cubic RhInSn in No. 216, (111)-oriented surface by learned potential, on a structure that it relaxed and DFT didn't → CO adsorption energy from a machine learning potential (structure relaxed with that potential, not DFT) -1.21 eV